Computed values

* (Ca, Hf)-codoped w-AlN with Ca on 16.7% and Hf on 16.7% of cation sites, (0001) film, +3% epitaxial strain, one Al32Ca8Hf8N48 SQS supercell: GGA-PBEsol (remark: the same calculation in r2SCAN+rVV10 missed its lab check) electromechanical coupling coefficient k_t² 28.2 %
* (Zn, Hf)-codoped w-AlN with Zn on 8.33% and Hf on 8.33% of cation sites, (0001) film, +3% epitaxial strain, one Al40Zn4Hf4N48 SQS supercell: DFT-LDA (remark: the same calculation in r2SCAN+rVV10 missed its lab check) electromechanical coupling coefficient k_t² 23.4 %
* wurtzite-type AlN with lutetium substituted on 33.3% of the cation sites, (0001) film, -1% epitaxial strain, one Al32Lu16N48 SQS supercell: r²SCAN+rVV10 (remark: this method missed its lab check) electromechanical coupling coefficient k_t² 12.2 %
* wurtzite-type GaN with lanthanum substituted on 33.3% of the cation sites, 0 GPa, Ga32La16N48 quasirandom supercell, single configuration: r²SCAN+rVV10 (remark: not checked against measurements) electromechanical coupling coefficient k_t² 2.9 %
* wurtzite GaN with Li on 8.33% of the cation sites and Ta on 8.33% of the cation sites, stress-free, one quasi-random Ga40Li4Ta4N48 cell: DFT-LDA (remark: not checked against measurements) electromechanical coupling coefficient k_t² 2.1 %
* w-Zn0.67Mg0.33O with 2.08% Ti and 2.08% compensating vacancies on the cation sublattice, 0 GPa, Zn30Mg16TiO48 quasirandom supercell, single configuration: GGA-PBEsol (remark: not checked against measurements) electromechanical coupling coefficient k_t² 12.6 %
* w-Al0.75Sc0.25N with 6.25% Si and 2.08% compensating vacancies on the cation sublattice, (0001) film, +1% epitaxial strain, one Al32Sc12Si3N48 SQS supercell: GGA-PBEsol (remark: the same calculation in r2SCAN+rVV10 missed its lab check) electromechanical coupling coefficient k_t² 23.6 %
* wurtzite-type AlN with gadolinium substituted on 8.33% of the cation sites, (0001) film, +1% epitaxial strain, one Al44Gd4N48 SQS supercell: r²SCAN+rVV10 (remark: this method missed its lab check) electromechanical coupling coefficient k_t² 10.1 %
* wurtzite GaN with Ca on 6.25% of the cation sites and compensating vacancies on 2.08% of the N sites, 0 GPa, Ga45Ca3N47 quasirandom supercell, single configuration: GGA-PBEsol (remark: not checked against measurements) electromechanical coupling coefficient k_t² 3.1 %
* wurtzite GaN, (0001) film at +3% biaxial strain: GGA-PBEsol (remark: not checked against measurements) electromechanical coupling coefficient k_t² 3.5 %
* wurtzite Al0.75Sc0.25N with Y on 4.17% of the cation sites, stress-free, one quasi-random Al34Sc12Y2N48 cell: r²SCAN (remark: the same calculation in r2SCAN+rVV10 missed its lab check) electromechanical coupling coefficient k_t² 14.9 %
* wurtzite-type AlN with charge-balanced vacancy concentrations of 2.08% on the cation sublattice and 2.08% on the N sublattice, unstrained Al47N47 supercell: GGA-PBEsol (remark: the same calculation in r2SCAN+rVV10 missed its lab check) electromechanical coupling coefficient k_t² 8.2 %
* wurtzite Zn0.67Mg0.33O with Y on 4.17% of the cation sites and compensating vacancies on 2.08% of the cation sites, stress-free, one quasi-random Zn29Mg16Y2O48 cell: GGA-PBEsol (remark: not checked against measurements) electromechanical coupling coefficient k_t² 15.3 %
* wurtzite-type GaN with erbium substituted on 41.7% of the cation sites, 0 GPa, Ga28Er20N48 quasirandom supercell, single configuration: DFT-LDA (remark: not checked against measurements) electromechanical coupling coefficient k_t² 13.9 %
* GaN (wurtzite), Sc content 16.7% of all cation sites, adjacent basal planes filled in turn by Sc, unstrained Ga40Sc8N48 supercell: GGA-PBEsol (remark: not checked against measurements) electromechanical coupling coefficient k_t² 2.0 %
* (Sr, Zr)-codoped w-AlN with Sr on 12.5% and Zr on 12.5% of cation sites, 0 GPa, Al36Sr6Zr6N48 quasirandom supercell, single configuration: HSE (remark: the same calculation in r2SCAN+rVV10 missed its lab check) electromechanical coupling coefficient k_t² 6.3 %